An H atom (neighbours In at 1.78 Å (which has 4 O), In at 2.06 Å (5 O); nearest O at 2.45 and 2.71 Å) at an O vacancy holding two H (charge +2; as one H on metal and a hydroxyl; the missing O was bonded to 3 In; nearest metals In at 2.0 Å, In at 2.1 Å, In at 2.3 Å, Zn at 3.1 Å and In at 3.2 Å) in amorphous form of InGaZnO4 was studied in LAK on r2SCAN geometries (remark: such values missed their lab check, which had only other elements; a learned potential made the glass), where its quadrupolar coupling C_Q(²H) equals 0.064 MHz and its ηQ equals 0.19.